Simulation summary

PBEsol+DMFT gives WPt<sub>2</sub>Co [Ama2, No. 40] a max. long-lived d moment (PM state) of 0.492 μB, a maximum instantaneous local moment of a d shell of 1.537 μB and a quasiparticle mass enhancement factor m*/m<sub>b</sub> of 1.513.
PBEsol+DMFT gives MnIr<sub>5</sub> [Cmmm, No. 65] a max. long-lived d moment (PM state) of 1.661 μB, a maximum instantaneous local moment of a d shell of 2.588 μB and a quasiparticle mass enhancement factor m*/m<sub>b</sub> of 1.942.
PBEsol+DMFT gives W<sub>2</sub>Co<sub>5</sub>Ir<sub>5</sub> [Pmma, No. 51] (superlattice with a 2 + 2 repeat) a max. long-lived d moment (PM state) of 0.403 μB, a maximum instantaneous local moment of a d shell of 1.521 μB and a quasiparticle mass enhancement factor m*/m<sub>b</sub> of 1.504.
PBEsol+DMFT gives MgMnW2O8 [P2] (1 + 1 superlattice) (remark: not the ground state) a max. long-lived d moment (PM state) of 4.796 μB and a maximum instantaneous local moment of a d shell of 4.818 μB.
PBEsol+DMFT gives FePd<sub>2</sub>Cu [P4/mmm, No. 123] a max. long-lived d moment (PM state) of 2.821 μB and a maximum instantaneous local moment of a d shell of 2.962 μB.
PBEsol+DMFT gives Ru<sub>2</sub>Co<sub>2</sub>Cu<sub>2</sub>AlGa [P4mm, No. 99] (superlattice with a 2 + 2 repeat) a max. long-lived d moment (PM state) of 0.594 μB, a maximum instantaneous local moment of a d shell of 1.529 μB and a quasiparticle mass enhancement factor m*/m<sub>b</sub> of 1.644.
PBEsol+DMFT predicts that C54 TiSi2 [Fddd] has a max. long-lived d moment (PM state) of 0.062 μB, a maximum instantaneous local moment of a d shell of 1.638 μB and a quasiparticle mass enhancement factor m*/m<sub>b</sub> of 1.097.
PBEsol+DMFT gives Ca<sub>2</sub>VO<sub>3</sub> [P-3m1, No. 164] (remark: not the ground state) a max. long-lived d moment (PM state) of 2.918 μB and a maximum instantaneous local moment of a d shell of 2.993 μB.